Calculated properties

[ωB97M-V//ωB97X-D3(BJ)] gas-phase dissociation GaF3(NHMe2)⁻ (in loosely held pieces) → GaF2(NHMe2) + F⁻ (remark: not checked against measurements): dissociation energy at 0 K = 2.72 eV